DFT results

## indium monoarsenide, W_In center, charge +1, 2 unpaired electrons, no free-carrier scattering, 1e20 defects/cm³, 300 K, relaxation-time approximation
HSE06 (partly with r²SCAN force constants) + T-matrix and Boltzmann transport results
remark: the same calculation in r2SCAN missed its lab check on dopants that give free carriers; the defect's scattering is probably a little low; leaves out scattering by the defect's spin or reorientation
frequency below which phonons contribute 50% of κL: 1.0 THz
phonon mean-free-path threshold below which 50% of heat conduction occurs: 390 nm

## planar-constrained hexagonal h-Al0.75Sc0.25N doped with Zr on 6.25% of cation sites and charge-balanced by 2.08% cation vacancies, clamped to the wurtzite phase's (0001) plane at -2% biaxial strain, one quasi-random Al32Sc12Zr3N48 cell
r²SCAN+rVV10 results
V/N_cation: 20.64 Å3
c/a ratio: 1.441
average biaxial film stress σf (compressive negative): -32.5 GPa

## sapphire (aluminum(III) oxide), Mg_Al–Mg_Al, charge +1, spin 3/2, about C1 symmetry, nucleus: Al with 6 O at 1.83 to 2.01 Å, 1.83 Å from the atom with the most spin, mean of 2 alike
HSE results
remark: the ground state is unsure; the isotropic part lacks core polarization
a_iso(²⁷Al): -8.26 MHz
²⁷Al dipolar hyperfine coupling b (A∥ = a_iso + 2b): 0.37 MHz

## baddeleyite-type hafnium(IV) oxide, In_Hf–Ti_Hf, in its lowest form at each charge
HSE results
remark: the pair may not be bound; the supercell may bias an open shell's anisotropy; not checked against measurements
strain derivative of the defect formation energy, dE_f/dε, for biaxial tension in the (001) plane, q = -2, EF at the VBM: -69 meV/%
slope of defect formation energy vs. tensile strain, uniaxial stress along [100], charge -2, Fermi level at the valence band edge: -83 meV/%

## amorphous mixed oxide of indium, gallium and zinc in the atomic proportions 1:2:1, O atom (bonded to 2 Ga and 1 Zn; 2.91 Å from the defect) at an O vacancy holding one H (charge -1; as H on metal; the missing O was bonded to 1 In and 2 Zn; nearest metals Zn at 1.7 Å, Zn at 1.9 Å, In at 2.3 Å, Ga at 3.3 Å and Ga at 3.7 Å)
r²SCAN results
remark: not checked against measurements; a learned potential made the glass; metals trap two of the electrons, and in HSE06 such forms are almost never as stable as charge +1; without the cell's charged background, about 0.2 eV higher per unit of positive charge; with the core hole its sign may differ
ΔEB(O 1s, initial state) with respect to the pristine-film O average: 0.90 eV
O 1s BE shift (initial state only, same atom, defective minus pristine): 0.17 eV

## initially clean Ir(100) after adsorption of 6.8 N atoms per nm², 1.18 nm² cell
r²SCAN+rVV10 results
remark: this method missed its lab check on level shifts
work function: 5.68 eV
modification-induced work function change, ΔΦ: -0.05 eV

## a-In-Zn-O (cation ratio In:Zn = 2:1), O atom (bonded to 4 In; 3.18 Å from the defect) at an O vacancy holding one H (charge +1; as H on metal; the missing O was bonded to 3 In; nearest metals In at 2.1 Å, In at 2.2 Å, In at 2.5 Å, Zn at 3.1 Å and Zn at 3.1 Å)
r²SCAN results
remark: such values missed their lab check; a learned potential made the glass
C_Q(¹⁷O): 3.42 MHz
quadrupolar asymmetry parameter ηQ: 0.15

## cubic yttrium sesquioxide [#206], N_O–Si_Y, charge +3, spin 1/2, on the Y site with 6 O at a mean 2.28 Å, about C1 symmetry, nucleus: Si with 3 O at 1.64 to 1.66 Å and 1 N at 1.81 Å, part of the defect, 1.81 Å from the atom with the most spin
DD-PBE0 on HSE06 geometries results
local spin population from Voronoi analysis: 0.002 electrons

## a-Ga-Zn-O (cation ratio Ga:Zn = 1:2), 14 O atoms (those within 4 Å of the defect) at an O vacancy holding one H (charge -1; as H on metal; the missing O was bonded to 1 Ga and 3 Zn; nearest metals Zn at 1.3 Å, Ga at 1.7 Å, Zn at 2.0 Å, Zn at 2.1 Å and Zn at 3.2 Å)
r²SCAN results
remark: not checked against measurements; a learned potential made the glass; it may ionize in a larger cell; metals trap two of the electrons, and in HSE06 such forms are almost never as stable as charge +1; without the cell's charged background, about 0.2 eV higher per unit of positive charge
site-averaged initial-state O 1s CLBE shift relative to the same sites without the defect: -0.12 eV

## dissociation of SiBr3Cl* into SiBr2Cl* and Br* on the Si-terminated HfSi(210) surface (lattice parameters b < c < a)
optB88-vdW//rev-vdW-DF2 results
remark: the same calculation in rev-vdW-DF2 missed its lab check
intrinsic activation energy of the surface step, from the adsorbed reactant: 0.11 eV
transition-state energy referenced to the vapour-phase reactant: -0.85 eV

## RuTi [Pm-3m], Os on Ti's site
r²SCAN results
remark: not checked against measurements; may not be converged with the cell's size
dissolution energy of Os with elemental bulk Os and Ti as reference states: 3.10 eV

## BaTiO3 (perovskite, 8 f.u. cell, 1 La in place of Ba, 1 Al in place of Ti), one quasi-random cell, stress-free, space group R3m, pseudocubic axes a ≤ b ≤ c
LDA results
remark: the same calculation in PBEsol on the r2SCAN+rVV10 structure missed its lab check
optical dielectric constant along the a axis: 6.22
ε∞ along b: 6.22
high-frequency relative permittivity parallel to the c axis: 6.22